Si-I, Au–In complex (Au_Si–In_Si), charge 0, spin 1, about C3v symmetry, nucleus: Si with 4 Si at 2.35 to 2.36 Å, 5.93 Å from the atom with the most spin, mean of 6 alike; r²SCAN on HSE06 geometries (remark: the ground state is unsure; the isotropic part lacks core polarization); ²⁹Si isotropic hf coupling (Axx + Ayy + Azz)/3: -9.65 MHz; ²⁹Si anisotropic hyperfine parameter b (with A∥ = a + 2b): -2.07 MHz
4H-SiC (P63mc, No. 186), B–Ge complex (B_C–Ge_Si), 4H polytype, charge +1, spin 1, on the hexagonal site of Si and the quasi-cubic site of C, about C1 symmetry, nucleus: Si with 3 C at 1.88 to 1.89 Å and 1 B at 1.93 Å, 1.93 Å from the atom with the most spin; HSE06 (remark: the ground state is unsure; the isotropic part lacks core polarization); ²⁹Si isotropic hf coupling (Axx + Ayy + Azz)/3: 17.6 MHz; ²⁹Si anisotropic hyperfine parameter b (with A∥ = a + 2b): 0.39 MHz
beta-Si3N4, Si–Ti complex (Si_N–Ti_Si), charge +2, spin 3/2, on the N site with 3 Si at a mean 1.74 Å, about Cs symmetry, nucleus: Si with 4 N at 1.73 to 1.74 Å, 4.85 Å from the atom with the most spin, mean of 2 alike; r²SCAN on HSE06 geometries (remark: the ground state is unsure; the isotropic part lacks core polarization); ²⁹Si isotropic hf coupling (Axx + Ayy + Azz)/3: -6.09 MHz; ²⁹Si anisotropic hyperfine parameter b (with A∥ = a + 2b): -0.53 MHz
zinc-blende Si0.5Ge0.5, substitutional Ag impurity at the Si site, an ordered alloy, charge -1, spin 1, about C3v symmetry, nucleus: Si with 4 Ge at 2.40 Å, 7.84 Å from the atom with the most spin, mean of 6 alike; DD-PBE0 on HSE06 geometries (remark: the ground state is unsure; the isotropic part lacks core polarization); ²⁹Si isotropic hf coupling (Axx + Ayy + Azz)/3: -5.26 MHz; ²⁹Si anisotropic hyperfine parameter b (with A∥ = a + 2b): -1.21 MHz